Simulation summary

crystal; symmetry; case; theory; result
S₂Se₂SnZr; Pm, No. 6; -; PBE+D3(BJ); "lattice constant a 5.921 Å; lattice constant b 3.695 Å; lattice constant c 6.555 Å; density 5.003 g/cm³; mean distance to the nearest neighbour 2.582 Å; β of the conventional cell 91.41 °"
Ge₇Si₅Sn₂; Cm, No. 8; -; r2SCAN; "lattice constant a 6.984 Å; lattice constant b 12.09 Å; lattice constant c 23.27 Å"
Cd4SeTe3; Pmm2; -; r2SCAN; "lattice constant a 4.566 Å; lattice constant b 9.136 Å; lattice constant c 6.437 Å"
CNTaTi; R3m, No. 160; -; PBE; "lattice constant a 3.094 Å; lattice constant c 15.22 Å"
Al₄As₂InP₃; Imm2, No. 44; point defect Zn_Al (site 3 of 4), 1/12 substitution; r2SCAN; "lattice constant a 3.959 Å; lattice constant b 3.993 Å; lattice constant c 28.26 Å; mean distance from the doped site to its 4 nearest neighbours 2.397 Å; change in volume per atom -0.140 %"
PdSeTe; P3m1, No. 156; point defect P_Se, 1/9 substitution; LDA; "lattice constant a 3.868 Å; lattice constant c 4.800 Å; mean distance from the doped site to its 3 nearest neighbours 2.453 Å; change in volume per atom -1.173 %"
MoSe₃TaTe; P3m1, No. 156; point defect I_Te, 1/4 substitution; PBE+D3(BJ); "lattice constant a 3.402 Å; lattice constant c 12.95 Å; mean distance from the doped site to its 3 nearest neighbours 2.815 Å; change in volume per atom 0.486 %"
HfO₈Si₂Zr; I4̄m2, No. 119; -; PBEsol; "lattice constant a 6.590 Å; lattice constant c 5.973 Å; density 5.811 g/cm³; mean distance to the nearest neighbour 1.713 Å; mean distance from Zr to its 8 nearest neighbours 2.194 Å"
AlGa₂In₃P₆; P1, No. 1; point defect Hg_In (site 1 of 2), 1/9 substitution; PBEsol; "lattice constant a 5.620 Å; lattice constant b 6.954 Å; lattice constant c 8.018 Å; mean distance from the doped site to its 4 nearest neighbours 2.509 Å; change in volume per atom -0.283 %"
CoInO₃; P6₃/mmc, No. 194; -; PBE; "lattice constant a 3.323 Å; lattice constant c 11.97 Å"
MoSSe; Cm, No. 8; -; PBE+D3(BJ); "lattice constant a 25.45 Å; lattice constant b 3.212 Å; lattice constant c 5.559 Å"
Sc4AlN5; R-3m; C substituting for N (site 3 of 3), 1 in 20; PBEsol; "lattice constant a 3.111 Å; lattice constant c 38.06 Å; mean distance from the doped site to its 6 nearest neighbours 2.240 Å; change in volume per atom 0.564 %"
Ge₂SbScTe₅; P3m1, No. 156; point defect Li_Ge (site 1 of 2), with 7.14% lithium; rVV10; "lattice constant a 4.272 Å; lattice constant c 17.36 Å; mean distance from the doped site to its 6 nearest neighbours 3.026 Å; change in volume per atom -0.142 %"
B1 PbS; -; point defect As_S, 1/16 substitution; PBE; "lattice constant a 6.001 Å; mean distance from the doped site to its 6 nearest neighbours 2.974 Å; change in volume per atom -0.578 %"
CN₃Zr₄; Pmmm, No. 47; point defect B_C, 1/4 substitution; PBE; "lattice constant a 3.283 Å; lattice constant b 4.624 Å; lattice constant c 6.562 Å; mean distance from the doped site to its 6 nearest neighbours 2.326 Å; change in volume per atom 0.709 %"
AlAs₃In₂; I4̄m2, No. 119; -; r2SCAN; "lattice constant a 4.213 Å; lattice constant c 17.89 Å"